DFT results

Formula & Space group & Case & Theory & Remark & Ionization potential (IP) [eV] & observed \\
\hline
alpha-sodium aluminium hydride(101) surface & - & 13.5 Å thick film & DFT (r2SCAN) & - & 5.93 & - \\
Rb$_{2}$NbO$_{3}$F(100) surface & I4mm & 10.0 Å thick film & hybrid DFT (HSE06) & - & 4.51 & - \\
scandium orthoaluminate(010) surface & P2$_{1}$/m & 6.5 Å thick film & r2SCAN+rVV10 & - & 5.67 & - \\
Cd$_{5}$SSe$_{3}$Te(11$\bar{2}$0) surface & R3m & 4.3 Å thick film & hybrid DFT (HSE06) & - & 6.23 & - \\
PdSnS(001) surface & P2$_{1}$3 & 12.2 Å thick film & hybrid DFT (HSE06) & - & 5.25 & - \\
SrRuSb$_{2}$(100) surface & P4/nmm & 4.4 Å thick film & DFT-PBEsol & - & 4.06 & - \\
GaAl2As3 & Cmc21 & (100) surface, 12.0 Å film & DFT-PBEsol & - & 5.30 & - \\
Sc$_{4}$BBrCl$_{4}$(010) surface & C2/m & 7.1 Å thick film & hybrid DFT (HSE06) & - & 2.63 & - \\
SnTeS$_{4}$ & Pmn2$_{1}$ & sheet, 1 monolayer & PBEsol+D3(BJ) & - & 5.98 & - \\
fluorite-type uranium dinitride(111) surface & - & 9.0 Å thick film & DFT (r2SCAN) & - & 5.64 & - \\
rubidium hexafluorobromate(V) & R$\bar{3}$m & (11$\bar{2}$0) face, 7.8 Å thick film & DFT (LDA) & - & 8.58 & - \\
Li$_{4}$CaSb$_{2}$(10$\bar{1}$1) surface & R$\bar{3}$m & 7.9 Å thick film & HISS+SOC & - & 2.84 & - \\
BaTiS$_{4}$(110) surface & C2/c & 12.7 Å thick film & optB86b-vdW & - & 4.94 & - \\
MgCd2Zn2S5 & Imm2 & (100) surface, 7.9 Å film & DFT-PBEsol & - & 5.97 & - \\
Ba$_{2}$Hf$_{3}$O$_{8}$(110) surface & C2/m & 17.1 Å thick film & DFT (r2SCAN) & - & 5.11 & - \\
cadmium(II) telluride(010) surface & Pbca & 13.8 Å thick film & hybrid DFT (HSE06) & - & 5.88 & CdTe (F-43m): ionisation energy 5.9 eV (photoemission threshold) \\
tin(IV) sulfide & - & sheet & HSEsol & - & 7.44 & - \\
ZnInNO & Pca21 & (100) surface, 14.7 Å film & hybrid DFT (HSE06) & - & 5.94 & - \\
In$_{5}$NP$_{2}$Sb$_{2}$(11$\bar{2}$0) surface & R3m & 8.4 Å thick film & DFT (r2SCAN) & - & 5.08 & - \\
Mg$_{2}$CdZn$_{2}$S$_{5}$(100) surface & I$\bar{4}$m2 & 3.9 Å thick film & DFT (r2SCAN) & - & 6.33 & - \\
barium aluminum sulfide(100) surface & I422 & 3.8 Å thick film & DFT (LDA) & - & 5.97 & - \\
cadmium(II) oxide(111) surface & Pm$\bar{3}$n & 5.4 Å thick film & N12 & - & 5.58 & - \\
Hg$_{2}$Zn$_{3}$Se$_{3}$Te$_{2}$(010) surface & Cm & 4.2 Å thick film & hybrid DFT (HSE06) & - & 5.97 & - \\
MgZr3Pt2PdAl2 & Amm2 & (110) surface, 3.5 Å film & DFT (r2SCAN) & - & 3.76 & - \\
Ba$_{2}$MgF$_{6}$(100) surface & I4/mmm & 4.0 Å thick film & DFT-PBEsol & - & 8.03 & - \\
InSbSe$_{3}$ & P3m1 & sheet, 1 monolayer & rVV10 & doubtful & 5.56 & - \\
In4AlPSb4 & Imm2 & (100) surface, 8.9 Å film & DFT-PBEsol & - & 4.75 & - \\
scandium sesquitelluride(010) surface & Immm & 11.5 Å thick film & hybrid DFT (HSE06) & - & 5.54 & - \\
LaInPo2 & Amm2 & (110) surface, 9.7 Å film & hybrid DFT (HSE06) & - & 3.76 & - \\
wolframite indium orthoniobate(001) surface & - & 10.3 Å thick film & optB86b-vdW & - & 6.92 & - \\
LaGaSe$_{2}$(110) surface & Pmc2$_{1}$ & 10.2 Å thick film & MS0 & - & 4.44 & - \\
silver tetrathioarsenate(100) surface & Pmn2$_{1}$ & 11.6 Å thick film & DFT (LDA) & - & 5.94 & - \\